DFT results

I6 Pb1 Sr1 Tl2 [C2/m], ε_biax = -3% in the (001) plane
functional: r2SCAN
remark: doubtful
directionally averaged hole effective mass (harmonic mean): 0.661 m0

Ca1 Hf2 O7 Sr2 [I4mm], at 3 GPa
functional: r2SCAN
directionally averaged hole effective mass (harmonic mean): 1.383 m0

cubic CaTiO3 [Pm-3m]
functional: r2SCAN
remark: doubtful
directionally averaged hole effective mass (harmonic mean): 1.167 m0

Ga1 In2 O6 Sc1 [R3], ε_biax = +0.75% in the (0001) plane
functional: PBEsol
directionally averaged hole effective mass (harmonic mean): 1.671 m0
strain-induced change in total energy: 1.289 meV atom⁻¹
mean in-plane stress σ∥ (positive = tensile): 2.570 GPa

Pb2ZrTiO6 [P4mm], -2% uniaxial strain along [110]
functional: SCAN
directionally averaged hole effective mass (harmonic mean): 0.526 m0
strain-induced change in total energy: 2.705 meV atom⁻¹
uniaxial tensile stress (negative in compression): -3.366 GPa

Cd1 Mg1 S1 Se1 [P3m1]
functional: PBE+D4
directionally averaged hole effective mass (harmonic mean): 0.406 m0

O1 Rb1 S1 Y1 [Pmm2]
functional: PBEsol
remark: doubtful
directionally averaged hole effective mass (harmonic mean): 0.840 m0

anatase-type ZrO2
functional: r2SCAN
remark: doubtful
directionally averaged hole effective mass (harmonic mean): 1.916 m0

Ge3N4 [I-43d], -2.4% uniaxial strain along [110]
functional: PBEsol
remark: doubtful
directionally averaged hole effective mass (harmonic mean): 1.524 m0

Al1 Cd1 In1 O4 [R3m]
functional: PBEsol+D3
remark: doubtful: the differences between the cells may be largely numerical noise or rounding
directionally averaged hole effective mass (harmonic mean): 2.733 m0

Cd3 S2 Se2 Zn1 [Cmm2]
functional: r2SCAN+D3(BJ)
directionally averaged hole effective mass (harmonic mean): 0.334 m0

ordered In0.5Ga0.5P [P-4m2], lattice fixed to that of InAlP2
functional: MS2
directionally averaged hole effective mass (harmonic mean): 0.218 m0

ordered Zn0.75Hg0.25Se [Pm]
functional: PBEsol
directionally averaged hole effective mass (harmonic mean): 0.132 m0

Ge2 Hf1 O8 Zr1 [I-4m2]
functional: PBE
directionally averaged hole effective mass (harmonic mean): 2.463 m0
Voigt–Reuss–Hill shear modulus: 84.84 GPa
Young's modulus (Voigt–Reuss–Hill average): 222.2 GPa
c11: 340.2 GPa
c12: 73.42 GPa

Ge1 N4 Sn1 Zn2 [Pc], uniaxial [001] strain of -0.75%
functional: LDA
remark: doubtful: the differences between the cells may be largely numerical noise or rounding
directionally averaged hole effective mass (harmonic mean): 0.297 m0

Al1 O3 Sc1 [R-3c], at 15 GPa
functional: PBEsol
directionally averaged hole effective mass (harmonic mean): 0.917 m0

ordered W0.25Mo0.75Te2 [Imm2]
functional: r2SCAN+rVV10
remark: doubtful
directionally averaged hole effective mass (harmonic mean): 1.318 m0

Mg3ZnS3Se [Pmm2], -2% biaxial strain in the (001) plane
functional: WC
remark: doubtful
directionally averaged hole effective mass (harmonic mean): 0.843 m0

Ge5 Si9 [R3m], uniaxial [0001] strain of +0.75%
functional: LDA
directionally averaged hole effective mass (harmonic mean): 0.153 m0
strain-induced change in total energy: 0.633 meV atom⁻¹
uniaxial tensile stress (negative in compression): 1.282 GPa

Na1 Rb1 Se1 [Cmcm]
functional: PBE
remark: doubtful
directionally averaged hole effective mass (harmonic mean): 0.793 m0

Sc2 Se2 Te1, nanosheet
functional: PBE
directionally averaged hole effective mass (harmonic mean): 0.275 m0

TiGeSi2O8 [P3m1], at 5 GPa
functional: rSCAN
directionally averaged hole effective mass (harmonic mean): 1.846 m0

La2Ti2O7 pyrochlore
functional: PBEsol
directionally averaged hole effective mass (harmonic mean): 0.648 m0

Mg1 O6 Zn5 [R3], ε_biax = -2% in the (0001) plane
functional: vdW-DF-cx
directionally averaged hole effective mass (harmonic mean): 0.605 m0

H4 Na2 Pt1 [I4/mmm], ε_biax = -3% in the (100) plane
functional: PBEsol
remark: doubtful
directionally averaged hole effective mass (harmonic mean): 1.893 m0

Mg1 O6 Sn5 [Cm]
functional: PBE+D3(BJ)
directionally averaged hole effective mass (harmonic mean): 0.876 m0

In1 La1 O4 Sr1 [I4mm]
functional: r2SCAN+rVV10
directionally averaged hole effective mass (harmonic mean): 0.722 m0

ordered Cd0.5Zn0.5S [P-4m2], at 4.5 GPa
functional: PBEsol
directionally averaged hole effective mass (harmonic mean): 0.322 m0

Al1 Cd3 Ga1 O8 Sn1 [Cm]
functional: SCAN
remark: doubtful
directionally averaged hole effective mass (harmonic mean): 2.524 m0

Mg1 S2 Sn1, nanosheet, uniaxially strained by +2% along a shortest lattice vector
functional: LDA
directionally averaged hole effective mass (harmonic mean): 1.250 m0
strain-induced change in total energy: 1.205 meV atom⁻¹
σ2D (uniaxial, tensile positive): 0.554 N/m

ordered Sc0.75In0.25N [Cmmm], uniaxial [001] strain of -2%
functional: revPBE
directionally averaged hole effective mass (harmonic mean): 0.375 m0

C10 Si8 Sn1 Zr1 [R3m]
functional: GFN1-xTB (tight binding)
directionally averaged hole effective mass (harmonic mean): 1.214 m0